Task: estimate the r2SCAN+rVV10 result for amorphous C at 3.289 g/cm³ (remark: a learned potential made the glass).
Answer: E 885 GPa, mean coordination number ⟨r⟩ 3.92, average bond length 1.539 Å, formation energy 0.585 eV/atom and pressure (−Tr(σ)/3) 3.8 GPa

Q: What does r2SCAN+rVV10 give for a-B25C75 (ρ = 3.028 g/cm³) (remark: a learned potential made the glass)?
A: The E is 568 GPa, the mean coordination number ⟨r⟩ is 3.92, the average bond length is 1.568 Å, the formation energy is 0.536 eV/atom and the pressure (−Tr(σ)/3) is 17 GPa.